First-principles data

r²SCAN+rVV10 predicts that F12NiTa2 [No. 2] has a formation energy from the elements of -3.27 eV/atom.

HSE06 hybrid DFT gives Ru incorporated on the Ti sublattice (Ru_Ti) in CGaTi2 MAX phase (1 in 16) a substitution energy E_sub of 1.67 eV.

HSE06+D3(BJ) gives a neutral S vacancy (site 4 of 7) in Ta3MoS7Se [R3m] (36-atom cell, from the pure elements) (remark: doubtful: it includes the strain energy of another functional's geometry) a defect formation energy of 3.05 eV.

optB88-vdW gives ordered ScAs0.5Sb0.5 [No. 12] a D(E) averaged from about 0.4 eV below to about 0.4 eV above E_F of 0.213 states/eV per atom.

HSE06 hybrid DFT gives Al2As2Ga3Sb3 [No. 119] a calculated direct gap E_g,dir of 0.948 eV.

SevenNet-0 (machine-learned potential) predicts that Mn2Ni5Pt3 [No. 123] has a formation energy from the elements of -0.07 eV/atom.

r2SCAN meta-GGA predicts that the (100) surface of PtPd3Ni4 [I4/mmm] (7.5 Å film) has a D(E) averaged from about 0.2 eV below to about 0.2 eV above E_F of 0.978 states/eV per atom, a spin polarization near E_F of -68.46 % and a highest spin magnetic moment among all atomic sites of 1.138 μB.

HSE06 hybrid DFT predicts that C incorporated on the N sublattice (C_N) in N3Y4 [No. 221] (1 in 24) (remark: doubtful) has a substitution energy E_sub of 2.50 eV.

HSE06 hybrid DFT gives Bi incorporated on the Sn sublattice (Bi_Sn) in O3SnTi [No. 2] (1 in 6) a substitution energy E_sub of 1.67 eV.

r²SCAN+SOC predicts that the (100) face of ordered PbS0.5Se0.5 [No. 129] (13.0 Å film) has an electron affinity (EA) of 3.87 eV.

AM05 gives W incorporated on the vanadium sublattice (W_V) in fcc vanadium dihydride (1 in 16) (remark: doubtful: it includes the strain energy of another functional's geometry) a substitution energy E_sub of 1.43 eV.

GAM predicts that the (11-20) face of RbScTe2 [No. 194] (6.4 Å film) has an ionization energy of 3.89 eV.

HSE06 hybrid DFT predicts that Pd25Si2Ta9 [No. 8] (close pair) has a D(E) averaged from about 0.4 eV below to about 0.4 eV above E_F of 0.356 states/eV per atom.

SG4 predicts that the (010) face of Lu2S2Te [No. 71] (10.4 Å film) has an ionization energy of 5.46 eV.

HSE06 hybrid DFT predicts that neutral interstitial Hg (Hg_i) in ordered Hg0.5Zn0.5Se [No. 156] (48-atom cell) has a calculated max. energy gap near E_F of 0.587 eV and a calculated occupied-unoccupied gap of 0.587 eV.

PET-OMat-S (machine-learned potential) predicts that Cd incorporated on the Sb sublattice (Cd_Sb) in famatinite Cu3S4Sb [No. 121] (1 in 4) has a substitution energy E_sub of -0.19 eV.

r2SCAN meta-GGA gives AgAl5Cu2NiRu [No. 8] a crystal density of 6.127 g/cm³, a nearest-neighbor distance averaged over all atoms of 2.452 Å, an a-axis length of 12.37 Å, a b lattice parameter of 3.990 Å, a c lattice constant of 6.786 Å and a β (conventional cell) of 121.0 degrees.

GGA-PBEsol predicts that a neutral missing As atom (V_As) (site 3 of 4) in Al5As4InP2 [No. 1] (24-atom cell, from the pure elements) has a defect formation energy of 3.39 eV.

vdW-DF-cx gives Sn3SrTi [No. 194] a D(E) averaged from about 0.2 eV below to about 0.2 eV above E_F of 0.655 states/eV per atom.

TASK gives double perovskite Sr2AlTaO6 [Fm-3m] a calculated max. energy gap near E_F of 4.760 eV and a calculated occupied-unoccupied gap of 4.760 eV.

PET-OMAD-S (machine-learned potential) gives Pb incorporated on the Ga sublattice (Pb_Ga) (next to 3 As and 1 P) in ordered GaP0.125As0.875 [No. 121] (1 in 16) a substitution energy E_sub of 1.56 eV.

BEEF-vdW predicts that Sn incorporated on the Mg sublattice (Sn_Mg) in Ag5Ca4Mg [No. 123] (1 in 4) has a D(E) averaged from about 0.4 eV below to about 0.4 eV above E_F of 0.551 states/eV per atom.

SOGGA predicts that the (010) face of In5Se [No. 8] (3.8 Å film) has a calculated bandgap energy of 0.00 eV.

GGA-PBEsol gives Ge4SSe3Sn4Te4 [No. 6] an average distance from S to its 6 nearest neighbors of 2.855 Å and an average distance from Se to its 6 nearest neighbors of 2.959 Å.